Simulation summary

- BaLu2O4 [Cmcm]: r2SCAN mean electron mass 0.55 m_e
- CuNi2O4 [Fd-3m]: r2SCAN+U bulk modulus 187 GPa
- Ni4CuAl [P-1]: r2SCAN quadrupole coupling size (Al) 2.71 MHz, highest NQR line (Al) 0.795 MHz
- C12H16N2O4S [C2]: r2SCAN+rVV10 electron density of states mass 2.1 m_e, effective density of conduction states at 300 K 7.5e+19 per cm³, distance to the next conduction band 0.15 eV, hole mass 21 m_e, hole density of states mass 13 m_e, effective density of valence states at 300 K 1.2e+21 per cm³
- Mg8Ir2Pt [Immm]: r2SCAN energy of formation -0.4 eV/atom
- Rh3PtGa4 [I4/mmm]: r2SCAN states at Fermi level with spin-orbit coupling 0.56 per eV per atom
- C7H16N2O4 [P21]: r2SCAN + spin-orbit coupling valence spin splitting 6 meV, conduction spin splitting 0.00 meV
- In8Se [I4/mmm]: r2SCAN permittivity at 633 nm (ε1) -30, permittivity at 633 nm (ε2) 26